First-principles data

Formula  Symmetry  Case  Method  Remark  Result
Co2Pt2NiAl5  Amm2, orthorhombic  +2.4% uniaxial strain along [010], other dimensions held  MACE-MPA-0 (machine-learned potential)  -  energy relative to the unstrained cell 6.284 meV/atom; uniaxial stress, positive in tension 6.218 GPa
SnIn2GeP4  Fmm2, orthorhombic  +3% biaxial strain in the (001) plane  PET-OMAD-S (machine-learned potential)  -  energy relative to the unstrained cell 9.535 meV/atom; mean in-plane stress, positive in tension 2.084 GPa
Ga4As3Bi  P-43m, cubic  +3% shear strain between [001] and [110]  DFT (LDA)  doubtful: the k-mesh, or the interpolation on it, may be too coarse  energy relative to the unstrained cell 2.781 meV/atom; shear stress 1.290 GPa
Au8Ag3  C2/m, monoclinic  +1.5% biaxial strain in the (001) plane  EAM (force field)  -  energy relative to the unstrained cell 2.714 meV/atom; mean in-plane stress, positive in tension 1.657 GPa